formula & theory & remark & energy of reaction with all species adsorbed separately [eV] \\
\hline
reaction SiClCH3* → SiCH3* + Cl* on Ru/Si-terminated CsCl-type RuSi(110) & RPBE//rev-vdW-DF2 & not checked against measurements & 0.58 \\